Simulation summary

## HF/AcOH-induced Si–Ge scission in Si(GeH₃)(OH)₂-GeH₃ (a cluster mimicking SiGe) in aqueous medium, explicit solvation by 3 extra waters, 1 molar etchant in preassociated form, associative channel
ωB97M-V/SMD//B3LYP-D4 results
remark: this method missed its lab check; the change with temperature is unreliable; ωB97M-V's barriers for Ge and SiGe are far above those from measured etch rates
Gibbs energy barrier at 80 °C (largest rise from the reactants or any minimum reached first): 63.4 kJ/mol
log10 of the Eyring rate per bond in s⁻¹ (80 °C, 1 mol/L of preassociated etchant): 3.5

## HF-induced Si–Si bond scission in the silicon model cluster SiH₂(OH)–SiF₃ in the aqueous phase, associative attack at 1 molar etchant, with 3 more water molecules included explicitly
ωB97M-V/SMD//B3LYP-D4 results
remark: this method missed its lab check; the change with temperature is unreliable
Gibbs energy barrier at 80 °C (largest rise from the reactants or any minimum reached first, even off the path): 41.4 kJ/mol
log10 of the Eyring rate per bond in s⁻¹ (80 °C, 1 mol/L of etchant): 6.8

## aqueous cleavage of the Si-Si bond of SiH2(OH)-SiH2BH3⁻ (a cluster model of boron-doped silicon) by F⁻, associative attack at 1 molar etchant, with 3 more water molecules included explicitly
ωB97M-V/SMD//B3LYP-D4 results
remark: this method missed its lab check; the change with temperature is unreliable; continuum solvation is poor at so high a charge
Gibbs energy barrier at 80 °C (largest rise from the reactants or any minimum reached first): 138.0 kJ/mol
log10 of the Eyring rate per bond in s⁻¹ (80 °C, 1 mol/L of etchant): -7.5

## the aqueous cleavage of the Ga-O bond of Ga(OH)2(H2O)-OGa(OH)2(H2O) (a cluster model of Ga2O3) by H2O2 (keeping its O-O bond), 3 further explicit waters, etchant at 1 mol/L, a path on which the metal first binds the new group
ωB97M-V/SMD//B3LYP-D4 results
remark: this method missed its lab check; the change with temperature is unreliable; the metal has fewer neighbors than in many solids, so may react far more easily than its film; the metal may hold too few waters; ωB97M-V's barriers on metals are below measured ones; forms with a further bridge, which can be much lower, were left out
Gibbs energy barrier at 80 °C (largest rise from the reactants or any minimum reached first): 47.3 kJ/mol
log10 of the Eyring rate per bond in s⁻¹ (80 °C, 1 mol/L of etchant): 5.9

## aqueous-phase Si–C scission by F⁻ in the Si(CH₂SiH₃)F₂-CH₂SiH₃ cluster model of SiC or SiCO, associative attack at 1 molar etchant, with 3 more water molecules included explicitly
ωB97M-V/SMD//B3LYP-D4 results
remark: this method missed its lab check; the change with temperature is unreliable; B3LYP-D4 and ωB97M-V disagree, so the saddle may be misplaced
Gibbs energy barrier at 80 °C (largest rise from the reactants or any minimum reached first): 171.2 kJ/mol
log10 of the Eyring rate per bond in s⁻¹ (80 °C, 1 mol/L of etchant): -12.5

## breaking of the Si-N bond of the SiN_x model cluster Si(NH₂)(OH)₂-NHSiH₃ by the HF/H₃O⁺ pair in water, explicit solvation by 3 extra waters, 1 molar etchant in preassociated form, associative channel
ωB97M-V/SMD//B3LYP-D4 results
remark: this method missed its lab check; the change with temperature is unreliable; probably overstates the barrier, as another protonated group would leave first; rough, as its top isn't a saddle; ωB97M-V's Si-N barriers are far below those from measured etch rates
Gibbs energy barrier at 80 °C (largest rise from the reactants or any minimum reached first): 23.0 kJ/mol
log10 of the Eyring rate per bond in s⁻¹ (80 °C, 1 mol/L of preassociated etchant): 9.5

## Ga-N bond breaking by H2O in the water-solvated Ga(OH)₂(H₂O)-NHGa(OH)₂(H₂O) cluster model of GaN, hydrolysis in pure H₂O, 3 explicit waters in addition to the reactants
ωB97M-V/SMD//B3LYP-D4 results
remark: this method missed its lab check; the change with temperature is unreliable; the metal has fewer neighbors than in many solids, so may react far more easily than its film; the metal may hold too few waters; ωB97M-V's barriers on metals are below measured ones; forms with a further bridge, which can be much lower, were left out
Gibbs energy barrier at 80 °C (largest rise from the reactants or any minimum reached first): 63.2 kJ/mol
log10 of the Eyring rate per bond in s⁻¹ (80 °C, in pure water): 3.5
Gibbs energy barrier at 160 °C (largest rise from the reactants or any minimum reached first): 77.7 kJ/mol
log10 of the Eyring rate per bond in s⁻¹ (160 °C, in pure water): 3.6

## B–O bond scission by NH₃(aq) in the B(OH)₂-OSi(OH)₃ cluster model of borosilicate glass, associative attack at 1 molar etchant, with 3 more water molecules included explicitly
ωB97M-V/SMD//B3LYP-D4 results
remark: this method missed its lab check; the change with temperature is unreliable
Gibbs energy barrier at 80 °C (largest rise from the reactants or any minimum reached first): 109.4 kJ/mol
log10 of the Eyring rate per bond in s⁻¹ (80 °C, 1 mol/L of etchant): -3.3